At the vdW-DF2 level, V3Si5C8 (P3m1, No. 156) shows a density of electronic states g(E) within roughly 0.4 eV on either side of the Fermi level of 0.446 states/eV per atom and a largest local spin magnetic moment μ_spin of 0.543 μB.